The (301) surface of Fe4Ni5 in I4/mmm (slab: large) was studied in learned potential, on a structure that it relaxed and DFT didn't, where its MLIP adsorption energy of O (MLIP-relaxed structure, no DFT relaxation) equals -0.624 eV.
Within learned potential, on a structure that it relaxed and DFT didn't, the (20-1) face of Nb₂PtTe₆ in C2/m, monoclinic (slab: large) is found to have a MLIP adsorption energy of O (MLIP-relaxed structure, no DFT relaxation) of 1.61 eV, an E_ads of OOH (MLIP energy and geometry, no DFT relaxation) of 4.68 eV and a MLIP adsorption energy of O relative to that of OOH (MLIP-relaxed structure, no DFT relaxation) of -3.07 eV.
Within learned potential, on a structure that it relaxed and DFT didn't, the (10-12) face of Y₂Ag₂InSn in P3m1, trigonal is found to have a MLIP adsorption energy of O (MLIP-relaxed structure, no DFT relaxation) of -2.61 eV, an E_ads of OH (MLIP energy and geometry, no DFT relaxation) of -2.27 eV and a MLIP adsorption energy of O relative to that of OH (MLIP-relaxed structure, no DFT relaxation) of -0.34 eV.
The (132) face of Fe₂Pt₃Al in Cmmm, orthorhombic (slab: large) was studied in learned potential, on a structure that it relaxed and DFT didn't, where its MLIP adsorption energy of O (MLIP-relaxed structure, no DFT relaxation) equals -0.575 eV.